Calculated properties

[PBEsol] Pb2MgSnSe4 in P2/m, +1.5% uniaxial strain along [010]: lowest optical phonon at the zone centre (negative if imaginary) = 37.20 cm⁻¹
[r²SCAN] CaAuAl4Ge2 in R-3m: lowest optical phonon at the zone centre (negative if imaginary) = 69.29 cm⁻¹
[LDA] Ti3SeO5 in P31m: lowest optical phonon at the zone centre (negative if imaginary) = 61.37 cm⁻¹
[PET-OMat-S (machine-learned potential)] BaSrCdAs2 in Cmc21, -1% biaxial strain in the (001) plane: lowest optical phonon at the zone centre (negative if imaginary) = 59.35 cm⁻¹
[PET-MAD-S 1.6 (machine-learned potential)] WRu2Zn in Fm-3m, at 10 GPa: lowest optical phonon at the zone centre (negative if imaginary) = 158.5 cm⁻¹
[PBEsol] Li2GeF6 in P-31m: lowest optical phonon at the zone centre (negative if imaginary) = 157.3 cm⁻¹, mean electronic relative permittivity = 2.217, long-wavelength refractive index (mean over directions) = 1.489, birefringence (extraordinary less ordinary index) = 0.002
[vdW-DF2] AuInPd2 in P4/mmm: lowest optical phonon at the zone centre (negative if imaginary) = 75.04 cm⁻¹
[PBEsol] Ba3ZrSn2O9 in P-3m1: lowest optical phonon at the zone centre (negative if imaginary) = 93.76 cm⁻¹, mean electronic relative permittivity = 4.715, long-wavelength refractive index (mean over directions) = 2.171, birefringence (extraordinary less ordinary index) = -0.004